Calculated properties

Al3 Ni1 Pt1 (space group P3m1) / DFT-PBEsol / density of electronic states g(E) within roughly 0.4 eV on either side of the Fermi level: 0.237 states/eV per atom
S2 Se4 Sn3 (space group C2/m) / DFT-r2SCAN / conduction-band effective mass: 0.36 m_0
Pt1 S1 Se1 (space group P3m1), Sb substituting for S (Sb_S) (site 2 of 3), 16.7% Sb / DFT (LDA) / density of electronic states g(E) within roughly 0.4 eV on either side of the Fermi level: 0.244 states/eV per atom
rock-salt ZrN (space group Fm-3m), neutral Zr vacancy, 54-atom cell, N-rich / DFT-r2SCAN (remark: doubtful) / formation energy: -1.18 eV
Mo2 S8 Ta1 W1 (space group Pmm2), neutral W-on-S antisite defect (W_S) (next to 1 Mo and 2 W), 24-atom cell / DFT (LDA) / density of electronic states g(E) within roughly 0.4 eV on either side of the Fermi level: 0.297 states/eV per atom
Al3 As1 Ga1 P3 (space group P1) / GFN1-xTB (tight binding) / cell volume per atom: 21.7 Å^3/atom
ZrSnSe4 (space group P-3m1), Ga substituting for Sn, 1 in 4 / r2SCAN+D3(BJ) / a-axis length: 3.777 Å / unit-cell edge length c: 12.27 Å / avg. dopant–NN distance (6 neighbors): 2.625 Å / ΔV/V (per-atom volumes): -2.495 %
Cd1 Hg1 Mg1 Te4 Zn1 (space group Aem2) / PET-MAD-S 1.6 (machine-learned potential) / G_VRH: 15.89 GPa / VRH Young's modulus: 42.08 GPa / maximum zone-centre phonon frequency ω_max of the modelled cell: 262.6 1/cm / excess enthalpy over a mechanical mixture of Pmm2 MgCdHg2Te4 and Pmm2 MgCdZn2Te4: -2.852 meV/atom / νH: 0.325 / aggregate compressional wave velocity VP: 3.266 km s⁻¹